Simulation summary

With HSE03, we obtain for a 2D form of platinum disulfide (PtS₂) an ionization energy of 6.83 eV.
With vdW-DF-C09, we obtain for a sheet of LuVAs2Cl2 [Pm] (1 layer) (remark: doubtful) an ionization energy of 5.48 eV.
With HSE03, we obtain for the (100) surface plane of In₃NAs₂ [Imm2, No. 44] (8.0 Å thick film) an ionization energy of 5.39 eV.
With PBE+D3(BJ), we obtain for a sheet of WSTe [R3m] (2 layers) (remark: doubtful) an ionization energy of 3.08 eV.
Calculations on the (100) surface plane of ordered GaP₀.₅As₀.₅ [Pmn2₁, No. 31] (7.9 Å thick film) with MS2 yield an ionization energy of 5.57 eV.
With HSE06 hybrid DFT, we obtain for the (11-20) surface of SnSi2 [P-3m1] (8.3 Å film, hydrogen-capped) an ionization energy of 5.13 eV.
Calculations on a 2D form of tin diselenide (SnSe₂) with PBE+D3(BJ) yield an ionization energy of 6.15 eV.
With DFT (PBE), we obtain for the (010) surface of Ta2O5 [Pmmn] (13.0 Å film) an ionization energy of 5.41 eV.